[AM05] CaYAu2Zn2 (space group C2/m): electronic density of states near the Fermi level (within about 0.4 eV) = 0.615 states/eV per atom
[r2SCAN meta-GGA] MoRu2IrAl2 (space group I4mm): electronic density of states near the Fermi level (within about 0.4 eV) = 0.438 states/eV per atom, largest normal-mode wavenumber at the simulation cell's Brillouin-zone center = 396.9 cm-1
[DFT (PBEsol)] BaRu2P2 (space group Fmmm): electronic density of states near the Fermi level (within about 0.4 eV) = 0.342 states/eV per atom
[r²SCAN+rVV10] NiPTe (space group P3m1): electronic density of states near the Fermi level (within about 0.4 eV) = 0.413 states/eV per atom